YPdP (P63/mmc, hexagonal) by vdW-DF2 → lowest zone-centre optic mode frequency (negative when imaginary) -39.23 cm-1
RbCdAsF6 (P312, trigonal) by r²SCAN → volume 19 A^3/atom